Compound; Symmetry; System; Functional; Defect formation enthalpy ΔHf [eV]
orthorhombic ordered SnS₀.₅Se₁.₅; Pmn2₁; neutral tin vacancy (V_Sn) (next to 2 S and 4 Se), supercell size: 24 atoms, reference: pure elements; rev-vdW-DF2; 2.54